- Si0.5Ge0.5(100)-(2×1), with one H on each dimer atom, etch step (*Ge)(*GeH)(*Si)Si(OH) + H2O(g) + H2O(g) → (*Ge)(*GeH)Si(OH)2 + *SiH + H2O(g) (H2O breaking the Si-Si back bond, with a second H2O as the proton's relay), at the Si that starts bonded to O at 1.66, Si at 2.36, Ge at 2.41 and Ge at 2.47 Å, whose 2.36 Å bond breaks, 1.22 nm² cell: transition-state theory on HSE06-D3(BJ)//r2SCAN+rVV10 (remark: r2SCAN+rVV10 missed its lab check on barriers; one random arrangement of the alloy) log10 k (k in s⁻¹, reaction from the adsorbed state, 25 °C) -14.3, log10 k (k in s⁻¹, reaction from the adsorbed state, 250 °C) -3.7, log10 k (k in s⁻¹, reaction from the adsorbed state, 600 °C) 2.0
- aqueous-phase reaction between NH3 and Ge(OH)2(SiH3)2 forming Ge(OH)2(NH2)(SiH3) and SiH4, 1 M undissociated species in pure water, implicit solvent only: r2SCAN-D4/SMD//B3LYP-D4 (remark: checked against only a few measurements) ΔG of reaction (25 °C) -9.4 kJ/mol
- polar orthorhombic (Pca21) HfO2 with Ce on 6.25% of the cation sites, (111) film at +3% biaxial strain, one quasi-random Hf30Ce2O64 cell, uniform polarization reversal with the polar and spacer layers swapping roles: DFT-LDA (remark: not checked against measurements) ferroelectric switching barrier 77.4 meV per formula unit, reaction energy of polarization switching, E_final − E_initial, without dopant rearrangement 0.0 meV per formula unit, spontaneous polarisation along c, taken as half the switched charge 46.4 μC cm⁻²
- a shorted capacitor of polar (Pca21) Hf0.5Zr0.5O2 (001) between O-ended IrO2(100) electrodes, 8 cation planes thick, ordered alloy, rutile IrO2 strained to fit the film, abrupt single-domain model, polarization counted from cubic fluorite, polarized from bottom to top, with one O moved from the film's outermost layer into the electrode at the top interface, one per 79 Å², neutral cell, planes counted from the interface that the polarization points away from: r2SCAN+rVV10 (remark: not checked against measurements; an electrode reconstructed; the film became distorted at an interface) plane-resolved DOS at E = EF in cation plane no. 7 0.0020 per eV per cation, plane-resolved DOS at E = EF in cation plane no. 8 0.046 per eV per cation